Calculated properties

| Formula | Space group | System | Theory | Remark | Result |
|---|---|---|---|---|---|
| K2PbClF6 | Fm-3m, no. 225 | under 0.5 GPa | r2SCAN | - | density of states N(E) averaged over approximately EF ± 0.2 eV 0.834 states/eV per atom |
| Na2SO | P31m, no. 157 | - | MACE-MPA-0 (machine-learned potential) | - | K0 40 GPa |
| NiIr | R-3m, no. 166 | - | MACE-MPA-0 (machine-learned potential) | - | V/N 13 Å³/atom |
| ordered CsI0.75Br0.25 | Im-3m, no. 229 | - | PBE | without LO-TO splitting | highest Γ-point phonon frequency 63 cm-1 |
| ordered W0.25Mo0.75S0.25Se1.75 | - | sheet, in-plane εxx = εyy = -2% | GFN1-xTB (tight binding) | - | me* 0.72 m₀ |
| ordered GeHf0.5Ti0.5O3 | P4/mmm, no. 123 | - | HSE06 | - | computed band gap 2.4 eV |
| AlBN2 | P3m1, no. 156 | - | GW (G0W0@PBEsol) | - | computed band gap 5.4 eV |
| Ti5C2N3 | R-3m, no. 166 | (0001)-plane biaxial strain: +2% | PBEsol | - | V/N 10 Å³/atom |
| WVSe4 | P-6m2, no. 187 | constrained to the WMoSe4 lattice | rev-vdW-DF2 | - | avg. NN distance rNN 2.519 Å; average of the 6 shortest interatomic distances from the V site 2.491 Å |
| Li4OI2 | - | sheet, in-plane εxx = εyy = +0.75% | LDA | - | EA 2.0 eV |
| Bi2Se3 | - | sheet | PBEsol+D3 | - | mean in-plane stiffness (2D Young's modulus) 65.41 N/m |
| TaZr2N3 | I4/mmm, no. 139 | - | PBEsol | - | V/N 11 Å³/atom |